Simulation summary

Within PBEsol, As(i)^{0} in rhombohedral Al1 As1 Ga6 Sb6 [R3m, rhombohedral] (pure-element reservoirs, 42-atom supercell) is found to have an E_f of 2.04 eV.